r²SCAN run on Li4ZrRuO6 in C2, no. 5 finished: volume = 9.6 Å³ per atom
r²SCAN run on Sc6GeC2S3 in C2/m, no. 12 finished: elastic stiffness constant C11 = 200 GPa, elastic stiffness constant C12 = 47.1 GPa, elastic stiffness constant C13 = 61.6 GPa, elastic stiffness constant C22 = 211 GPa, elastic stiffness constant C23 = 78.1 GPa, elastic stiffness constant C33 = 197 GPa
r²SCAN run on Na2HgF4 in I41/amd, no. 141 finished: calculated energy gap = 2.78 eV
r²SCAN run on ScMg2HfPd4 in R-3m, no. 166 finished: volume = 16.9 Å³ per atom
r²SCAN run on PdAu2Sn2Sb2 in C2/m, no. 12 finished: N(EF) = 0.43 per eV per atom
r²SCAN run on LiCa2Si3 in Pnnm finished: heat of formation = -0.52 eV atom⁻¹
r2SCAN+rVV10 run on C10H8Cl4N2Zn in P-1, no. 2 finished: energy above the convex hull = 294 meV/atom, cohesive energy per atom = 4.71 eV atom⁻¹, density ρ = 1.90 g/cm³
r²SCAN run on ZrAu6Zn in C2/m, no. 12 finished: average QTAIM atomic volume of Zr = 12.8 Å3, average QTAIM atomic volume of Au = 19.2 Å3, average QTAIM atomic volume of Zn = 11.9 Å3